DFT results

1. gaseous RhMe3⁻, doublet, anion of: trimethylrhodium: ωB97X-D3(BJ) shortest distance from the central rhodium atom to a ligand carbon atom 1.997 Å, max. central atom-ligand distance d(Rh-C) 2.109 Å, minimum bond angle θ(C–Rh–C) 94 degrees, largest C–Rh–C bond angle 151 degrees
2. gaseous RhCp(CO)2: PBE0-D3(BJ) shortest Rh-C distance from center to ligand 1.845 Å, maximum rhodium-carbon bond distance, central atom to ligand 2.29 Å, central-atom Rh partial charge, IAO scheme 0.55 e, Bader charge on the central Rh 0.47 e
3. gaseous RhCp(C2Me2)(CO), name: (2-butyne)(carbonyl)(cyclopentadienyl)rhodium: ωB97X-D3(BJ) shortest distance from the central rhodium atom to a ligand carbon atom 1.836 Å, max. central atom-ligand distance d(Rh-C) 2.287 Å, C-Rh-C2Me2 angle 91 degrees, C–Rh–Cp(centroid) angle 137 degrees, C2Me2-Rh-Cp angle 132 degrees
4. gaseous Rh(MeCp)(cod)⁺, doublet, cation of: (1,5-cyclooctadiene)(methylcyclopentadienyl)rhodium: ωB97X-D3(BJ) shortest distance from the central rhodium atom to a ligand carbon atom 2.171 Å, max. central atom-ligand distance d(Rh-C) 2.244 Å, MeCp-Rh-cod angle 164 degrees
5. gaseous Rh(C5Me5)(cod), name: (1,5-cyclooctadiene)(pentamethylcyclopentadienyl)rhodium: ωB97X-D3(BJ) shortest distance from the central rhodium atom to a ligand carbon atom 2.090 Å, max. central atom-ligand distance d(Rh-C) 2.270 Å, C5Me5-Rh-cod angle 179 degrees
6. gaseous RhCp(cod), cod: 1,5-cyclooctadiene: PBE0-D3(BJ) shortest Rh-C bond length (center to ligand) 2.097 Å, longest rhodium-carbon distance from centre to ligand 2.283 Å, intrinsic atomic orbital partial charge on the central rhodium 0.72 e, Bader charge of the central Rh atom 0.48 e
7. gaseous RhCp(CO), name: carbonyl(cyclopentadienyl)rhodium: ωB97X-D3(BJ) (remark: a ground state's spin is unsure) shortest distance from the central rhodium atom to a ligand carbon atom 1.848 Å, max. central atom-ligand distance d(Rh-C) 2.308 Å, C–Rh–Cp(centroid) angle 136 degrees
8. gaseous Rh(allyl)⁻, doublet, anion of: (allyl)rhodium: ωB97X-D3(BJ) (remark: more diffuse functions might bind the anion more) shortest distance from the central rhodium atom to a ligand carbon atom 2.034 Å, max. central atom-ligand distance d(Rh-C) 2.046 Å
9. gaseous Rh(MeCp)(CO)2⁻, doublet, anion of: dicarbonyl(methylcyclopentadienyl)rhodium: ωB97X-D3(BJ) shortest distance from the central rhodium atom to a ligand carbon atom 1.842 Å, max. central atom-ligand distance d(Rh-C) 2.539 Å, angle C-Rh-C 95 degrees, smallest C-Rh-MeCp angle 130 degrees, largest C-Rh-MeCp angle 134 degrees